Within DFT (PBEsol), rhombohedral Ca₂PtAu₃ (R3̄m) (remark: without LO-TO splitting) is found to have a top zone-centre optical mode of 208 cm⁻¹. cubic LiYPtSi (F4̄3m) was studied in DFT-LDA (remark: without LO-TO splitting), where its top zone-centre optical mode equals 357 cm⁻¹. V2WRu (Fm-3m) (at 3 GPa) was studied in SevenNet-0 (machine-learned potential) (remark: without LO-TO splitting), where its top zone-centre optical mode equals 174 cm⁻¹. BaPd2Sn2 (C2/m) (+1.6% uniaxial strain along [100]) was studied in MACE-MPA-0 (machine-learned potential) (remark: without LO-TO splitting), where its top zone-centre optical mode equals 163 cm⁻¹.